First-principles data

According to PBE+D3, AlOCl (Pmmn) (+1% uniaxial strain along [100]) has an energy relative to the unstrained structure of 0.801 meV/atom and a stress along the uniaxial loading direction (positive for tension) of 1.686 GPa. At the PBEsol level, the potassium tungsten oxide K2W3O9 (P-3m1) shows an electronic DOS in a window of about ±0.4 eV centered on the Fermi energy of 0.165 states/eV per atom. According to PBE, intermetallic Ti3W3Zn4 (Amm2) has a unit-cell edge length a of 3.265 Å, a cell parameter along the b axis of 9.623 Å, a cell parameter along the c axis of 9.833 Å, a density ρ of 10.28 g/cm³ and an average distance from each atom to its closest neighbor of 2.495 Å. At the LAK level, the lithium gallium oxide LiGaO2 (P4/mmm) (uniaxial [001] strain of +0.8%) shows an average electron effective mass of 0.21 mₑ. Experimentally, SiO2 (β-quartz, P6222) at ambient pressure has a density of 2533 kg/m³, or 2.533 g/cm³ (high-temperature phase). Experimentally, SiO2 (β-quartz, P6422) at ambient pressure has a = 5, c = 5.46 Å. According to PBE, high quartz (SiO2) (pressurized to 5 GPa) has a unit-cell edge length a of 5.056 Å, a cell parameter along the c axis of 5.572 Å, a density ρ of 2.426 g/cm³, an average distance from each atom to its closest neighbor of 1.619 Å, a shortest O nearest-neighbour distance of 1.619 Å and a longest center-to-vertex distance in the O coordination polyhedron of 1.619 Å. At the MACE-MPA-0 (machine-learned potential) level, the rubidium lanthanum manganese arsenide RbLaMn4As4 (C2/m) shows a lowest zone-center optical phonon frequency (negative if imaginary) of 67.09 cm⁻¹. At the PBEsol level, intermetallic Ru3Pt (Pmm2) shows a unit-cell edge length a of 2.716 Å, a cell parameter along the b axis of 4.303 Å, a cell parameter along the c axis of 4.696 Å, a density ρ of 15.07 g/cm³, an average distance from each atom to its closest neighbor of 2.652 Å and a shortest Ru nearest-neighbour distance of 2.643 Å. At the PBEsol level, intermetallic TaCoW2 (F-43m) (remark: not the ground state) shows a density ρ of 16.87 g/cm³, an average distance from each atom to its closest neighbor of 2.688 Å, a unit-cell edge length a of 6.207 Å and an avg. NN distance at the Co site (8 neighbors) of 2.688 Å. According to PBE, the vanadium tungsten nitride VWN2 (R-3m) (remark: doubtful) has an average volume per atom of 9.6 A^3/atom. At the r2SCAN level, PbSnF4 (C2221) shows an average volume per atom of 17.5 A^3/atom. According to rev-vdW-DF2, a two-dimensional structure of GeSc2Te4 has a calculated band gap of 0.00 eV. At the r2SCAN level, ordered Mg0.5Cd0.5Se (R3m) (under biaxial strain of -1% in the (10-10) plane) shows a static dielectric constant κ of 8.0. According to PBE, the scandium nickel antimonide ScNiSb (F-43m) (constrained to the ScPtSb lattice) has a lowest zone-center optical phonon frequency (negative if imaginary) of 146.9 cm⁻¹. At the PBEsol level, Ti2PSn (P63/mmc) (constrained to the Ti2BSn lattice) shows an average distance from each atom to its closest neighbor of 2.433 Å and an avg. NN distance at the P site (6 neighbors) of 2.312 Å. At the r2SCAN level, TiSnS4 (I-4) (+1.5% uniaxial strain along [001]) shows a calculated band gap of 1.26 eV. At the PBEsol level, MgZn5Se3Te3 (P3m1) (+3.38% shear, axes [11-20] and [0001]) shows a lowest zone-center optical phonon frequency (negative if imaginary) of 22.93 cm⁻¹. At the SevenNet-l3i5 (machine-learned potential) level, the hafnium chromium nitride HfCr3N4 (Pm-3m) (remark: not the ground state) shows a heat of formation of -0.74 eV atom⁻¹. According to PET-OMAD-S (machine-learned potential), ordered Ga0.5Al1.5O3 (R-3) (uniaxial [11-20] strain of -1%) has an energy relative to the unstrained structure of 1.007 meV/atom and a stress along the uniaxial loading direction (positive for tension) of -3.625 GPa. According to PBEsol, Ti2SO (Imm2) (uniaxial [100] strain of +2%) has an energy relative to the unstrained structure of 3.723 meV/atom and a stress along the uniaxial loading direction (positive for tension) of 4.631 GPa. According to rigid-ion Morse (force field), ilmenite-type ZnSiO3 (R-3) has a VRH shear modulus G of 80.92 GPa, a Hill-averaged Young's modulus of 213.8 GPa and a Poisson's ratio from the Hill-averaged bulk and shear moduli of 0.321. At the PBE level, Cu2ZnHfS4 (I-4) (remark: doubtful) shows a mh* (harmonic average over directions) of 0.836 mₑ. According to PBE+D3(BJ), Se (P3121) (uniaxial [11-20] strain of -1%) has an average strain perpendicular to the loading direction of 0.231 %. According to PBEsol, NbSi2C3 (I-4m2) (-3% strain along [001], no Poisson relaxation) has an electronic DOS in a window of about ±0.2 eV centered on the Fermi energy of 0.394 states/eV per atom, an energy relative to the unstrained structure of 10.57 meV/atom and a stress along the uniaxial loading direction (positive for tension) of -9.528 GPa. At the HSE03 level, Ge2N2O (Cc) shows a calculated direct gap Eg,dir of 3.976 eV.